Simulation summary

GGA-PBEsol gives rhombohedral RbKSn2O3 (R-3m, rhombohedral) (-0.5% biaxial strain in the (0001) plane) an energy difference ΔE with respect to the unstrained lattice of 0.500 meV per atom and an avg. in-plane stress (+ = tension) of -0.548 GPa.
GGA-PBE gives monoclinic InGaScAlO6 (Cm, monoclinic) (+1.5% biaxial strain in the (001) plane, other dimensions held) an energy difference ΔE with respect to the unstrained lattice of 5.179 meV per atom and an avg. in-plane stress (+ = tension) of 4.772 GPa.
GGA-PBEsol gives monoclinic In4Al2N4AsP (Cm, monoclinic) (+3% uniaxial strain along [010], other dimensions held) an energy difference ΔE with respect to the unstrained lattice of 7.816 meV per atom and a uniaxial stress (+ tensile, − compressive) of 4.886 GPa.
EAM (force field) gives orthorhombic Fe14CoNi (Cmmm, orthorhombic) (+2% biaxial strain in the (001) plane) an energy difference ΔE with respect to the unstrained lattice of 8.974 meV per atom and an avg. in-plane stress (+ = tension) of 5.885 GPa.
MEAM (force field) gives hexagonal Ti3Al (P63/mmc, hexagonal) (+3.6% shear strain between [0001] and [1-100]) an energy difference ΔE with respect to the unstrained lattice of 3.108 meV per atom and a tangential stress of 1.623 GPa.
GGA-PBEsol gives GeSc2Se2Te2 (I-4m2) (+1% biaxial strain in the (001) plane) an energy difference ΔE with respect to the unstrained lattice of 2.045 meV per atom and an avg. in-plane stress (+ = tension) of 1.472 GPa.
PET-OMAD-S (machine-learned potential) predicts that hcp Cd (-1.5% biaxial strain in the (0001) plane) has an energy difference ΔE with respect to the unstrained lattice of 2.974 meV per atom and an avg. in-plane stress (+ = tension) of -1.568 GPa.
GGA-PBEsol predicts that antiperovskite Co3AlC (+4.5% shear strain between [110] and [001]) has an energy difference ΔE with respect to the unstrained lattice of 6.207 meV per atom and a tangential stress of 4.429 GPa.
SevenNet-l3i5+D3(BJ) (machine-learned potential) predicts that HfZr2TiO8 (I-42m) (-3% uniaxial strain along [100]) has an energy difference ΔE with respect to the unstrained lattice of 8.497 meV per atom and a uniaxial stress (+ tensile, − compressive) of -7.957 GPa.
GFN1-xTB (tight binding) gives orthorhombic ordered Al0.75In0.25P (Amm2, orthorhombic) (+2.25% uniaxial strain along [100], other dimensions held) an energy difference ΔE with respect to the unstrained lattice of 4.071 meV per atom and a uniaxial stress (+ tensile, − compressive) of 2.479 GPa.
MACE-MPA-0+D3(BJ) (machine-learned potential) gives Hf4ZrSe10 (P-3m1) (-1.2% biaxial strain in the (0001) plane) an energy difference ΔE with respect to the unstrained lattice of 2.772 meV per atom and an avg. in-plane stress (+ = tension) of -1.577 GPa.
GGA-PBE gives rhombohedral Pb2SnHfO6 (R3m, rhombohedral) (-4.5% uniaxial strain along [11-20]) an energy difference ΔE with respect to the unstrained lattice of 17.94 meV per atom and a uniaxial stress (+ tensile, − compressive) of -8.641 GPa.
GGA-PBE gives K2TaNbO6 (R3m) (+1.5% biaxial strain in the (0001) plane) an energy difference ΔE with respect to the unstrained lattice of 4.506 meV per atom and an avg. in-plane stress (+ = tension) of 3.912 GPa.
DFT-LDA gives monoclinic ordered GeS0.5Se0.25Te0.25 (Pm, monoclinic) (-1% biaxial strain in the (001) plane) an energy difference ΔE with respect to the unstrained lattice of 1.720 meV per atom and an avg. in-plane stress (+ = tension) of -1.163 GPa.
DFT-LDA predicts that rhombohedral ordered PbSe0.5Te0.5 (R-3m, rhombohedral) (+1% biaxial strain in the (0001) plane) has an energy difference ΔE with respect to the unstrained lattice of 1.410 meV per atom and an avg. in-plane stress (+ = tension) of 0.759 GPa.
GGA-PBEsol gives triclinic In2Ga3AsN4 (P1, triclinic) (+2.4% uniaxial strain along [001], other dimensions held) an energy difference ΔE with respect to the unstrained lattice of 6.124 meV per atom and a uniaxial stress (+ tensile, − compressive) of 5.429 GPa.
DFT-LDA predicts that a 2D sheet of MoTe2 (+4.8% uniaxial strain along a shortest lattice vector) has an energy difference ΔE with respect to the unstrained lattice of 19.00 meV per atom and a σ2D (uniaxial, tensile positive) of 3.382 N/m.
PET-MAD-S 1.6 (machine-learned potential) gives hexagonal KCoNiIn9 (P-6m2, hexagonal) (+2.4% biaxial strain in the (10-10) plane, other dimensions held) an energy difference ΔE with respect to the unstrained lattice of 9.254 meV per atom and an avg. in-plane stress (+ = tension) of 2.478 GPa.
non-SCC DFTB (tight binding) predicts that α-quartz SiO2 (+1.6% biaxial strain in the (0001) plane, other dimensions held) has an energy difference ΔE with respect to the unstrained lattice of 1.399 meV per atom and an avg. in-plane stress (+ = tension) of 1.133 GPa.
GGA-PBEsol gives 21R-SiC (-1% uniaxial strain along [1-100]) an energy difference ΔE with respect to the unstrained lattice of 1.528 meV per atom and a uniaxial stress (+ tensile, − compressive) of -4.674 GPa.
GGA-PBEsol gives orthorhombic ordered W0.5Mo0.5O3 (Cmm2, orthorhombic) (+1.5% uniaxial strain along [001]) an energy difference ΔE with respect to the unstrained lattice of 0.982 meV per atom and a uniaxial stress (+ tensile, − compressive) of 1.412 GPa.
CHGNet 0.3.0 (machine-learned potential) gives β-Cu2P2O7 (-0.5% biaxial strain in the (100) plane) (remark: not the ground state) an energy difference ΔE with respect to the unstrained lattice of 0.194 meV per atom and an avg. in-plane stress (+ = tension) of -0.520 GPa.
SevenNet-l3i5 (machine-learned potential) predicts that orthorhombic CrB (-1.6% biaxial strain in the (001) plane) has an energy difference ΔE with respect to the unstrained lattice of 6.448 meV per atom and an avg. in-plane stress (+ = tension) of -7.825 GPa.
MACE-MPA-0 (machine-learned potential) gives Pb2HfTiO6 (Pmm2) (+1.5% uniaxial strain along [010], other dimensions held) an energy difference ΔE with respect to the unstrained lattice of 2.226 meV per atom and a uniaxial stress (+ tensile, − compressive) of 3.343 GPa.